Relaxed structures from a DFT study of the gas-phase protolysis In(CH3)3 + HN(CH3)2 → In(N(CH3)2)(CH3)2 + CH4

They can include metastable forms and fragments. Learned potentials proposed many of the starting structures.

The reactants' complex (5 C, 16 H, 1 In and 1 N atoms, singlet), relaxed in ωB97X-D3(BJ):
23
pbc="F F F"
In -0.126 -0.969 0.543
C -2.208 -1.429 0.14
H -2.873 -0.616 0.477
H -2.395 -1.603 -0.932
H -2.517 -2.34 0.679
C 0.434 -0.442 2.573
H 0.249 -1.283 3.262
H -0.156 0.413 2.945
H 1.502 -0.181 2.654
C 1.396 -1.747 -0.793
H 1.433 -2.847 -0.732
H 1.191 -1.491 -1.846
H 2.401 -1.371 -0.539
C -0.714 1.3 -1.649
H -0.108 0.659 -2.305
H -1.737 0.9 -1.629
H -0.727 2.322 -2.068
N -0.15 1.26 -0.296
H -0.761 1.765 0.338
C 1.2 1.827 -0.221
H 1.238 2.87 -0.585
H 1.876 1.213 -0.834
H 1.553 1.79 0.819
